Calculated properties

crystal & case & method & remark & outward kinetic energy left to the TiF once it has escaped (estimated after a recoil of 10.97 eV) [eV] & outward kinetic energy left to the TiF once it has escaped (estimated after a recoil of 11.85 eV) [eV] \\
\hline
F-modified TiN(100) (8.4 F nm⁻² added to the bare surface) & recoil ejection of TiF from the surface, entire TiF fragment knocked perpendicularly away from the surface, initially held by 5 Ti–N bonds with its Ti atom 1.77 Å lower than the highest atom, lateral cell area 0.71 nm², 0 K & r²SCAN molecular dynamics & not checked against measurements & 0.87 & 2.15 \\